| Formula | Case | Theory | Remark | Result |
|---|---|---|---|---|
| gas-phase ion-pair formation e⁻ + SiPhCl3 → SiCl3⁻ + Ph⁺ + e⁻ | - | CCSD(T)//ωB97X-D3(BJ) | not checked against measurements | E_th (thermochemical, 0 K) 9.77 eV |
| In2Te3 bilayer of the α-In2Se3 type, fourfold side down over fourfold side up, going from AcBbA BcCaB to AcBbA CaAbC stacking by sliding | sites lettered from the bottom, anions in capitals | DFT (LDA) | the same calculation in r2SCAN+rVV10 missed its lab check; a layer's own planes slip at some shifts, so it may keep its form only by symmetry | Frenkel–Kontorova soliton width for a shear wall 2.90 nm |